{"compound": "Cs2AgI5", "space_group": "#69", "method": "r2SCAN+rVV10", "cell volume per atom [Å³/atom]": 45.7}
{"compound": "Ca2InSi", "space_group": "#38", "method": "r²SCAN", "ωp [eV]": 2.60, "√⟨v_F²⟩ [×10⁵ m/s]": 5.47, "product of electrical resistivity ρ and carrier mean free path λ [×10⁻¹⁶ Ω m²]": 41.2, "minimum plasma energy ħω_p [eV]": 1.20, "maximum plasma frequency [eV]": 4.05, "product of resistivity and electron mean free path along the most favourable axis [×10⁻¹⁶ Ω m²]": 17.5}
{"compound": "NaGaPo2", "space_group": "I4/mcm", "method": "r2SCAN+rVV10", "volume-specific absorption cross-section σ_abs/V of a small sphere in H₂O (400–700 nm) [μm²/μm³]": 11, "volume-specific absorption cross-section σ_abs/V of a small sphere in H₂O (700–1350 nm) [μm²/μm³]": 1.1}
{"compound": "Pd5Pt4", "space_group": "I4/mmm", "method": "r²SCAN", "magnetization M [μB/atom]": 0.00}
{"compound": "Ni4CoFeS8", "space_group": "#216", "method": "r²SCAN", "interband part of Im ε(ω) at a photon energy of 0.5 eV": 25, "interband part of Im ε(ω) at a photon energy of 0.75 eV": 16, "interband part of Im ε(ω) at a photon energy of 1 eV": 24, "interband part of Im ε(ω) at a photon energy of 1.25 eV": 14, "interband part of Im ε(ω) at a photon energy of 1.5 eV": 16, "interband part of Im ε(ω) at a photon energy of 2 eV": 18}
{"compound": "Ba2Ni2Ge2N", "space_group": "C2/m", "method": "r²SCAN", "volume-specific absorption cross-section σ_abs/V of a small sphere in H₂O (400–700 nm) [μm²/μm³]": 24, "volume-specific absorption cross-section σ_abs/V of a small sphere in H₂O (700–1350 nm) [μm²/μm³]": 6.8}
{"compound": "CoHf6Cl15", "space_group": "#229", "method": "r²SCAN", "Eg (r2SCAN, no SOC) [eV]": 1.56}
{"compound": "TaSe2", "space_group": "#6", "method": "r2SCAN+rVV10", "44 component of the elastic stiffness tensor in Voigt notation [GPa]": 12.1, "55 component of the elastic stiffness tensor in Voigt notation [GPa]": 12.0, "66 component of the elastic stiffness tensor in Voigt notation [GPa]": 60.1, "15 component of the elastic stiffness tensor in Voigt notation [GPa]": -3.0, "25 component of the elastic stiffness tensor in Voigt notation [GPa]": 2.8, "35 component of the elastic stiffness tensor in Voigt notation [GPa]": 0.2}